First-principles data

At the PBEsol level, tetragonal Au$_2$Mg$_2$Ca (I4/mmm, #139) shows a V/N of 21.9 Å³/atom. According to PBEsol, orthorhombic RbCsSbF$_5$ (Amm2, #38) (+0.8% biaxial strain in the (100) plane) has a V/N of 20.5 Å³/atom.